Simulation summary

With r2SCAN meta-GGA, we obtain for Fe1 Pt1 Sb6 [#12] a total magnetic moment per atom of 0.00 μB/atom. With r²SCAN+rVV10, we obtain for stannous selenide (SnSe) [#92] a total magnetic moment per atom of 0.00 μB/atom. Calculations on Ge1 In3 Te4 [#166] with r²SCAN+rVV10 yield a total magnetic moment per atom of 0.00 μB/atom. Calculations on Cu2 La3 O6 [#139] with r2SCAN meta-GGA yield a total magnetic moment per atom of 0.00 μB/atom. Calculations on Ba2 Cu4 Pr3 [#71] with r²SCAN+rVV10 (remark: 4f moments left out) yield a total magnetic moment per atom of 0.00 μB/atom. Calculations on Cu3 Ga1 Hg1 Si1 Te8 Zn2 [#81] with HSE06 hybrid DFT yield a total magnetic moment per atom of 0.00 μB/atom. Calculations on Al1 S1 Se2 Y1 [#62] with r²SCAN+rVV10 yield a total magnetic moment per atom of 0.00 μB/atom. With HSE06 hybrid DFT, we obtain for Ge7Se [P2/m] a total magnetic moment per atom of 0.00 μB/atom. With r²SCAN+rVV10, we obtain for GaO(NO3) [Pca21] a total magnetic moment per atom of 0.00 μB/atom. With r2SCAN meta-GGA, we obtain for Fe3 Pt1 [#71] a total magnetic moment per atom of 2.30 μB/atom. Experimentally, Fe3 Pt1 (Cu3Au type, Pm-3m) has a saturation moment per atom of 2.24 μB (0 K, ordered state). With HSE06 hybrid DFT, we obtain for Li1 O2 Ta1 [#194] a total magnetic moment per atom of 0.00 μB/atom. With r²SCAN+rVV10, we obtain for Be1 Hf1 Te1 [#63] a total magnetic moment per atom of 0.00 μB/atom. With r²SCAN+rVV10, we obtain for Al2 Au1 Li1 Mg1 O5 [#11] a total magnetic moment per atom of 0.00 μB/atom. With HSEsol, we obtain for Ba1 Hf1 P2 [#122] a total magnetic moment per atom of 0.00 μB/atom. Calculations on Cu1 Hf1 Nb2 [#12] with r2SCAN meta-GGA yield a total magnetic moment per atom of 0.00 μB/atom. With r2SCAN meta-GGA, we obtain for W23Si44Bi8As2 [C2/m] a total magnetic moment per atom of 0.00 μB/atom. Calculations on Ni1 Pt1 S2 [#47] with r2SCAN meta-GGA yield a total magnetic moment per atom of 0.00 μB/atom. Calculations on Ga6 Li1 Si1 [#166] with r2SCAN meta-GGA yield a total magnetic moment per atom of 0.00 μB/atom. Calculations on NiNb8PTe8 [P422] with r²SCAN+rVV10 yield a total magnetic moment per atom of 0.00 μB/atom. Calculations on Li2Mg7H8Te4 [I-4] with r2SCAN meta-GGA yield a total magnetic moment per atom of 0.00 μB/atom. With r²SCAN+rVV10, we obtain for Ba1 F6 Pb2 [#164] a total magnetic moment per atom of 0.00 μB/atom. Calculations on Ba3Be4Si4B4O21 [P21] with r2SCAN meta-GGA yield a total magnetic moment per atom of 0.00 μB/atom. Calculations on La2 Pb1 Te4 [#122] with r2SCAN meta-GGA yield a total magnetic moment per atom of 0.00 μB/atom. Calculations on Lu4In2O9 [C2/c] with HSE06 hybrid DFT yield a total magnetic moment per atom of 0.00 μB/atom.